## HfSi (P63/mmc), started as NiAs type
GGA-PBE results
density: 8.530 g/cm³
mean distance to the nearest neighbour: 2.724 Å
lattice constant a: 3.739 Å
lattice constant c: 6.645 Å
shortest distance from Hf to another atom: 2.724 Å
expt.: HfSi (FeB type, Pnma): density 10.27 g/cm³

## hexagonal HfTi$_5$N$_6$ (P$\bar{6}$m2, hexagonal)
GGA-PBEsol results
density: 7.153 g/cm³
mean distance to the nearest neighbour: 2.128 Å
lattice constant a: 2.956 Å
lattice constant c: 15.39 Å
mean distance from the Ti site to its 6 nearest neighbours: 2.123 Å

## hexagonal VSiC$_2$ (P6$_3$mc, hexagonal)
PET-MAD-S 1.6 (machine-learned potential) results
shear modulus (Hill average): 105.6 GPa
Young's modulus (Hill average): 272.5 GPa
elastic constant C11: 386.1 GPa
elastic constant C12: 123.2 GPa
elastic constant C13: 135.6 GPa
elastic constant C33: 391.2 GPa

## rhombohedral ZnSiN$_2$ (zinc silicon nitride) (R3m, rhombohedral), on the lattice of ZnGeN2
GGA-PBEsol results
remark: without LO-TO splitting
top optical phonon: 926 cm-1

## orthorhombic SrGd$_2$Ta$_2$O$_9$ (Cmc2$_1$, orthorhombic)
PBE+U results
lattice constant a: 25.22 Å
lattice constant b: 5.555 Å
lattice constant c: 5.638 Å

## monoclinic IrPt$_3$Si$_4$ (Pm, monoclinic), -2.4% biaxial strain in the (010) plane
r²SCAN results
volume: 14.5 Å³/atom

## BSb (boron antimonide), 2D sheet
r²SCAN results
theoretical smallest direct gap: 0.450 eV

## monoclinic Sn$_2$HfGeAs$_4$ (Cm, monoclinic)
GGA-PBEsol results
theoretical band gap: 0.15 eV

## Mn2HgSn (Pmmm), +1.5% biaxial strain in the (100) plane
MACE-MPA-0 (machine-learned potential) results
energy relative to the unstrained cell: 1.740 meV/atom
mean in-plane stress, positive in tension: 1.034 GPa

## ScNi6AsP3 (P-6m2)
rev-vdW-DF2 results
density of states within about 0.4 eV of the Fermi level: 0.548 states/eV per atom

## rhombohedral CuAlAsCl (R3m, rhombohedral), -1.2% biaxial strain in the (0001) plane
GGA-PBEsol results
mean electron mass: 0.19 m_e

## hexagonal BaSr$_2$Cl$_6$ (P$\bar{6}$, hexagonal), -4.5% biaxial strain in the (0001) plane
r²SCAN results
lattice constant a: 7.532 Å
lattice constant c: 4.666 Å
density: 3.805 g/cm³
mean distance to the nearest neighbour: 2.944 Å
shortest distance from Cl to its first shell of neighbours: 2.819 Å
longest distance from Cl to its first shell of neighbours: 3.654 Å